Calculated properties

bare α-Al2O3(0001), ordered monolayer of the phosphonic acid C12H11O3P (R-PO(OH)2 → RPO3H* + H*, R = biphenyl-4-yl, H* on a surface anion), 2.56 molecules per nm², 1 per cell by r2SCAN+rVV10 on rev-vdW-DF2 geometries (remark: this kind of calculation missed its lab check; such changes were mostly too negative; protons moved, so the layer isn't quite the equation's product; includes a rearrangement of the surface) -> work function shift relative to the uncoated surface, from the vacuum potential step in the absence of band bending -0.58 eV
clean copper (111) surface, ordered monolayer of the thiol C7H8S (R-SH → RS* + ½ H2, R = benzyl), 4.55 molecules/nm², 2 per cell by BEEF-vdW on rev-vdW-DF2 geometries (remark: this kind of calculation missed its lab check; without the metal adatoms that real thiolates bind; such changes were mostly too negative) -> work function shift relative to the uncoated surface -1.00 eV
pristine m-HfO$_{2}$(-111), ordered monolayer of the carboxylic acid C3H6O2 (R-COOH → RCOO* + H*, R = ethyl, H* on a surface anion), 4.58 molecules/nm², 2 per cell by rev-vdW-DF2 (remark: this kind of calculation missed its lab check; such changes were mostly too negative) -> work function shift relative to the uncoated surface, from the vacuum potential step in the absence of band bending -1.54 eV
bare Co(0001), ordered monolayer of the amine C6H7N (R-NH2 → RNH2*, R = phenyl), 3.81 molecules per nm², 2 per cell by rev-vdW-DF2 (remark: this kind of calculation missed its lab check; such changes were mostly too negative) -> work function shift relative to the uncoated surface -2.09 eV
bare W(110), ordered monolayer of the thiol C8H18S (R-SH → RS* + ½ H2, R = octyl), 4.72 molecules per nm², 1 per cell by optB88-vdW on rev-vdW-DF2 geometries (remark: this kind of calculation missed its lab check; such changes were mostly too negative; noisy by about 0.05 eV) -> work function shift relative to the uncoated surface -2.02 eV
clean molybdenum (110) surface, ordered monolayer of the thiol C11H22S (R-SH → RS* + ½ H2, R = undec-10-enyl), 3.58 molecules/nm², 1 per cell by rev-vdW-DF2 (remark: this kind of calculation missed its lab check; such changes were mostly too negative) -> work function shift relative to the uncoated surface -1.32 eV
clean ruthenium (0001) surface, ordered monolayer of the carboxylic acid C3H6O2 (R-COOH → RCOO* + ½ H2, R = ethyl), 5.29 molecules/nm², 1 per cell by BEEF-vdW on rev-vdW-DF2 geometries (remark: this kind of calculation missed its lab check; such changes were mostly too negative) -> work function shift relative to the uncoated surface -1.63 eV
bare Cu2O(111), ordered monolayer of the carboxylic acid C12H24O2 (R-COOH → RCOO* + H*, R = undecyl, H* on a surface anion), 3.23 molecules per nm², 1 per cell by optB88-vdW on rev-vdW-DF2 geometries (remark: this kind of calculation missed its lab check; such changes were mostly too negative; a non-stoichiometric surface may be more stable; protons moved, so the layer isn't quite the equation's product; includes a rearrangement of the surface) -> work function shift relative to the uncoated surface, from the vacuum potential step in the absence of band bending -1.36 eV
bare anatase TiO2(101), ordered monolayer of the thiol C4H10S (R-SH → RS* + H*, R = butyl, H* on a surface anion), 3.45 molecules per nm², 2 per cell by BEEF-vdW on rev-vdW-DF2 geometries (remark: this kind of calculation missed its lab check; such changes were mostly too negative; protons moved, so the layer isn't quite the equation's product) -> work function shift relative to the uncoated surface, from the vacuum potential step in the absence of band bending -1.13 eV